crystal, space group, case, functional, remark, result
gas-phase dissociation ZnEt(NMe2)⁻ → Zn(NMe2)⁻ + C2H5, -, -, ωB97M-V//ωB97X-D3(BJ), not checked against measurements; the ion is at best metastable, energy change on dissociation at 0 K 1.27 eV
SiGe, "F-43m, No. 216", "recoil event initiated on the silicon sublattice, struck atom bonded to 4 Ge, 20.6 eV transferred, single event, 144 atoms per cell, 0 K, initial momentum along [-1 -0.72 0.65], 11° off the direction to a bonded atom, Ge lying 2.4 Å downrange at a lateral offset of 0.5 Å", r2SCAN molecular dynamics, -, distance between the recoiling atom and its original site 36.88 fs into the recoil 0.81 Å; distance between the recoiling atom and its original site 56.29 fs into the recoil 0.39 Å; distance between the recoiling atom and its original site 82.65 fs into the recoil 0.33 Å; distance between the recoiling atom and its original site 123.21 fs into the recoil 1.50 Å; distance between the recoiling atom and its original site 186.91 fs into the recoil 2.65 Å; distance between the recoiling atom and its original site 279.3 fs into the recoil 2.67 Å